Computed values

When electron attachment to an isolated C3F6 molecule with dissociation into neutral C2F3 and the CF3⁻ anion (parent molecule: hexafluoropropene) is calculated with B2GP-PLYP-D3(BJ)//ωB97X-D3(BJ) (remark: not checked against measurements), the thermochemical threshold Eth(0 K) is 2.97 eV.